First-principles data

According to r2SCAN+rVV10, MoCl5 adsorbed on a full inhibitor layer of 1-octanethiol (bound by OctSH → C8H17S* + ½ H2; 6.1 per nm²) on bare W(110) slab (1.48 nm² cell) (remark: not checked against measurements; the adsorbed precursor is ionized, so this holds only at about one per cell) has an adsorption energy for molecular (undissociated) adsorption, negative if favorable of -0.92 eV.
At the r2SCAN+rVV10 level, bis(N,N'-diisopropylacetamidinato)manganese adsorbed on bare Cu(111) slab (1.48 nm² cell) (remark: crowded by its periodic images; the adsorbed molecule has a nearly broken bond) shows an adsorption energy for molecular (undissociated) adsorption, negative if favorable of -2.41 eV.
At the r2SCAN+rVV10 level, (cyclopentadienyl)trimethoxohafnium adsorbed on a full inhibitor layer of (dimethylamino)trimethylsilane (bound by SiMe3(NMe2) + H* → SiC3H9* + C2H7N; 2.5 per nm²), less one molecule per cell, on amorphous HfO2 with 6.7 OH per nm² (1.19 nm² cell) (remark: not checked against measurements; one patch of a glass that a learned potential made) shows an adsorption energy for molecular (undissociated) adsorption, negative if favorable of -1.62 eV.
At the r2SCAN+rVV10 level, tricarbonyl(trimethylenemethane)ruthenium adsorbed on a full inhibitor layer of imidazole (bound by imidazole → C3H3N2* + ½ H2; 3.9 per nm²), less one molecule per cell, on bare (100) face of TiN (1.78 nm² cell) (remark: not checked against measurements) shows an adsorption energy for molecular (undissociated) adsorption, negative if favorable of -1.29 eV.
At the r2SCAN+rVV10 level, bis(cyclopentadienyl)cobalt adsorbed on a full inhibitor layer of aniline (bound by aniline → C6H6N* + ½ H2; 1.9 per nm²) on bare Ru(0001) slab (1.57 nm² cell) (remark: not checked against measurements) shows an adsorption energy for molecular (undissociated) adsorption, negative if favorable of -1.00 eV.
At the r2SCAN+rVV10 level, H2 adsorbed on a full inhibitor layer of butanethiol (bound by BuSH → C4H9S* + ½ H2; 5.4 per nm²) on bare Pt(111) slab (1.67 nm² cell) (remark: this method missed its lab check on layers' densities and losses; the reference surface relaxed to a lower form) shows an adsorption energy for molecular (undissociated) adsorption, negative if favorable of -0.03 eV.
At the HSE06-D3(BJ)//r2SCAN+rVV10 level, bis(ethylcyclopentadienyl)ruthenium adsorbed on a full inhibitor layer of phenol (bound by phenol → C6H5O* + H*; 1.7 per nm²), less one molecule per cell, on amorphous Si3N4 with 4.3 NH2 and 4.3 NH per nm² (1.16 nm² cell) (remark: not checked against measurements; one patch of a glass that a learned potential made; the slab has a lower form) shows an adsorption energy for molecular (undissociated) adsorption, negative if favorable of -1.36 eV.
According to optB88-vdW//r2SCAN+rVV10, MoCl5 adsorbed on a full inhibitor layer of butanethiol (bound by BuSH + NH2* → C4H9S* + NH3; 3.4 per nm²) on Si(100)(2×1) saturated with one NH2/H pair per dimer (all NH2 on one side of the row) (1.18 nm² cell) (remark: not checked against measurements) has an adsorption energy for molecular (undissociated) adsorption, negative if favorable of -0.87 eV.
At the HSE06-D3(BJ)//r2SCAN+rVV10 level, tetrakis(dimethylamido)hafnium adsorbed on a full inhibitor layer of octylphosphonic acid (bound by OctPO3H2 + OH* → PC8H18O3* + H2O; 4.1 per nm²) on amorphous SiO2 with 4.1 OH per nm² (1.45 nm² cell) (remark: not checked against measurements; one patch of a glass that a learned potential made; the slab has a lower form) shows an adsorption energy for molecular (undissociated) adsorption, negative if favorable of -0.73 eV.
At the r2SCAN+rVV10 level, H2 adsorbed on a full inhibitor layer of acetic acid (bound by AcOH + OH* → C2H3O2* + H2O; 3.4 per nm²) on a-WO3 surface (4.1 OH nm⁻²) representing the native oxide of tungsten (1.46 nm² cell) (remark: this method missed its lab check on layers' densities and losses; one patch of a glass that a learned potential made; the reference surface relaxed to a lower form) shows an adsorption energy for molecular (undissociated) adsorption, negative if favorable of -0.11 eV.
According to optB88-vdW//r2SCAN+rVV10, Mo(CO)6 adsorbed on a full inhibitor layer of octylphosphonic acid (bound by OctPO3H2 → OctPO3H2*; 4.5 per nm²), less one molecule per cell, on amorphous Al2O3 with 7.2 OH/nm² (1.11 nm² cell) (remark: not checked against measurements; one patch of a glass that a learned potential made; the reference layer relaxed to a lower form; the slab has a lower form) has an adsorption energy for molecular (undissociated) adsorption, negative if favorable of -0.84 eV.
According to rev-vdW-DF2//r2SCAN+rVV10, MoCl5 adsorbed on a full inhibitor layer of ethanol (bound by EtOH → C2H5O* + ½ H2; 5.4 per nm²), less one molecule per cell, on bare Co(0001) (1.47 nm² cell) (remark: not checked against measurements; the reference layer relaxed to a lower form) has an adsorption energy for molecular (undissociated) adsorption, negative if favorable of -2.97 eV.
According to optB88-vdW//r2SCAN+rVV10, HfCl4 adsorbed on a full inhibitor layer of bis(dimethylamino)dimethylsilane (bound by SiMe2(NMe2)2 + H* → SiC4H12N* + C2H7N; 2.0 per nm²), less one molecule per cell, on model native oxide of Mo: a-MoO3, 4.1 OH nm⁻² (1.46 nm² cell) (remark: not checked against measurements; one patch of a glass that a learned potential made) has an adsorption energy for molecular (undissociated) adsorption, negative if favorable of -1.27 eV.
According to rev-vdW-DF2//r2SCAN+rVV10, MoO2Cl2 adsorbed on a full inhibitor layer of acetic acid (bound by AcOH → C2H3O2* + ½ H2; 5.2 per nm²) on bare c-TaN(100) (distorted) (1.54 nm² cell) (remark: not checked against measurements; the adsorbed precursor is ionized, so this holds only at about one per cell; the ideal slab's distortion is peculiar to this cell) has an adsorption energy for molecular (undissociated) adsorption, negative if favorable of -0.84 eV.
According to optB88-vdW//r2SCAN+rVV10, methoxo(methyl)bis(methylcyclopentadienyl)hafnium adsorbed on bare TiSi2 (C54) (001) (1.57 nm² cell) (remark: not checked against measurements; a lower, reacted state exists; the slab has a lower form) has an adsorption energy for molecular (undissociated) adsorption, negative if favorable of -1.81 eV.